Simulation summary

r2SCAN+rVV10 run on silicon-rich hydrogenated amorphous silicon nitride (SiN:H) with 13% H (modelled as Si52N56H16), reaction Si-H + H2 → Si-H + H2 of one molecule with one Si-H bond, at one 1.49 Å bond picked for a low transition state, with the attacked Si bonded to 1 H, 2 N and 1 Si, and the leaving H to 1 Si, at the transition state (remark: the glass is a bond-switching model; other bonds change too) finished: attacked-Si Bader charge = 2.39 e, QTAIM charge of the leaving H atom = -0.48 e, QTAIM charge of the molecule's attacking H atom = -0.35 e, Bader charge on the transferred H atom = 0.09 e
r2SCAN+rVV10 run on phosphosilicate glass (PSG) with P:Si = 1:8 (Si₃₂P₄O₇₄ model), reaction Si-O + CH3OH → Si-OCH3 + H-O of one molecule with one Si-O bond, at one 1.61 Å bond picked as typical, with the attacked Si bonded to 4 O, and the leaving O to 2 Si at an angle of 132° to the bond, at the transition state (remark: the glass is a bond-switching model) finished: attacked-Si Bader charge = 3.26 e, QTAIM charge of the leaving O atom = -1.52 e, partial charge (Bader) on the molecule's O = -1.34 e, Bader charge on the transferred H atom = 0.64 e